Simulation summary

a Si dangling bond (backed by two Si and one O) near the interface of HfSiO4 on Si(001), 0.6 Å into the Si from interface 2, the lower (001) face of Si against HfSiO4, total charge 0, reaction: Si• + HF → Si-F + H by r2SCAN+rVV10 (remark: one path at one site in one model; not checked against measurements) -> reaction energy from separated reactants to separated products -0.17 eV
amorphous In-Ga-Zn oxide (In:Ga:Zn = 3:1:1), In atom (bonded to 5 O; 3.11 Å from the defect) at an O vacancy (charge +2; the missing O was bonded to 2 In and 1 Ga; nearest metals Ga at 2.1 Å, In at 2.2 Å, In at 2.3 Å, In at 3.1 Å and Zn at 3.4 Å) by LAK on r2SCAN geometries (remark: such values missed their lab check, which had only other elements; a learned potential made the glass) -> quadrupole coupling C_Q of ¹¹⁵In -126 MHz